Compound & Symmetry & System & Theory & Frequency below which heat is carried in 100 nm grains (50%) [cm-1] & Frequency below which heat is carried in 100 nm grains (90%) [cm-1] \\
\hline
SrCa2BiN & P4/mmm & temperature: 300 K & r²SCAN+rVV10 & 100 & 293 \\
Ba6IrP2Br3 & C2/m & temperature: 600 K & r²SCAN+rVV10 & 37 & 83 \\
CdGeAsP & I212121 & temperature: 300 K & r2SCAN meta-GGA & 50 & 127 \\
ScVSbO6 & C2/c & temperature: 300 K & r²SCAN+U & 94 & 262 \\
Lu2Mn2O7 & Fd-3m & temperature: 600 K & r²SCAN+U & 79 & 432 \\
BaPd(PO4)2 & R-3 & temperature: 300 K & r2SCAN meta-GGA & 77 & 261 \\
La2MgS4 & Pnma & temperature: 300 K & r²SCAN+rVV10 & 45 & 126 \\
NaInSe2 & R-3m & temperature: 300 K & r2SCAN meta-GGA & 72 & 147 \\
YNb3S6 & P63/mcm & at 300 K & r2SCAN meta-GGA & 96 & 179 \\
CsSc5S8 & C2/m & temperature: 600 K & r2SCAN meta-GGA & 94 & 233 \\
ErCrO3 (erbium chromite) & Pnma & temperature: 600 K & r²SCAN+U & 73 & 310 \\
2H delafossite silver cobalt oxide & - & temperature: 600 K & r²SCAN+U & 182 & 349 \\